DFT results

orthorhombic Ho3NiGe2 (Pnma) | r2SCAN | Ho-5d N(E_F) per eV per Ho atom 0.54 | Ni-3d N(E_F) per eV per Ni atom 0.29 | Ge-4s N(E_F) per eV per Ge atom 0.007 | Ge-4p N(E_F) per eV per Ge atom 0.20
orthorhombic Hf2ZnGa3 (Cmmm) | r2SCAN | Hf-5d N(E_F) per eV per Hf atom 0.65 | Zn-3d N(E_F) per eV per Zn atom 0.011 | Ga-4s N(E_F) per eV per Ga atom 0.030 | Ga-4p N(E_F) per eV per Ga atom 0.18
orthorhombic Mg3TiPt4 (Pmma) | r2SCAN | Ti-3d N(E_F) per eV per Ti atom 1.09 | Pt-5d N(E_F) per eV per Pt atom 0.16
cubic Ni5PdTe8 (F-43m) | r2SCAN | Ni-3d N(E_F) per eV per Ni atom 0.60 | Pd-4d N(E_F) per eV per Pd atom 0.25 | Te-5s N(E_F) per eV per Te atom 0.041 | Te-5p N(E_F) per eV per Te atom 0.43
Mg2Ag2In (C2/c) | r2SCAN | Ag-4d N(E_F) per eV per Ag atom 0.033 | In-5s N(E_F) per eV per In atom 0.054 | In-5p N(E_F) per eV per In atom 0.52
Ba2Cu3Al5 (Ibam) | r2SCAN | Ba-5d N(E_F) per eV per Ba atom 0.69 | Cu-3d N(E_F) per eV per Cu atom 0.11 | Al-3p N(E_F) per eV per Al atom 0.60
tetragonal GaSiTe4 (I-4) | r²SCAN+rVV10 | Ga-4s N(E_F) per eV per Ga atom 0.017 | Ga-4p N(E_F) per eV per Ga atom 0.10 | Si-3p N(E_F) per eV per Si atom 0.078 | Te-5s N(E_F) per eV per Te atom 0.014 | Te-5p N(E_F) per eV per Te atom 1.34
Hf3Rh4Cu (Pmmm) | r2SCAN | Hf-5d N(E_F) per eV per Hf atom 0.26 | Rh-4d N(E_F) per eV per Rh atom 0.21 | Cu-3d N(E_F) per eV per Cu atom 0.044
monoclinic Sc4GeTe4 (C2/m) | r²SCAN+rVV10 | Sc-3d N(E_F) per eV per Sc atom 0.13 | Ge-4s N(E_F) per eV per Ge atom 0.00 | Ge-4p N(E_F) per eV per Ge atom 0.063 | Te-5s N(E_F) per eV per Te atom 0.00 | Te-5p N(E_F) per eV per Te atom 0.049
orthorhombic V5Fe6Ni (Immm) | r2SCAN | V-3d N(E_F) per eV per V atom 0.68 | Fe-3d N(E_F) per eV per Fe atom 0.80 | Ni-3d N(E_F) per eV per Ni atom 1.40
orthorhombic ZrNb3 (Cmcm) | r2SCAN | Zr-4d N(E_F) per eV per Zr atom 1.08 | Nb-4d N(E_F) per eV per Nb atom 1.11
orthorhombic La6Ga2Ge (Immm) | r2SCAN | La-5d N(E_F) per eV per La atom 0.96 | La-4f N(E_F) per eV per La atom 0.086 | Ga-4s N(E_F) per eV per Ga atom 0.010 | Ga-4p N(E_F) per eV per Ga atom 0.32 | Ge-4s N(E_F) per eV per Ge atom 0.021 | Ge-4p N(E_F) per eV per Ge atom 0.17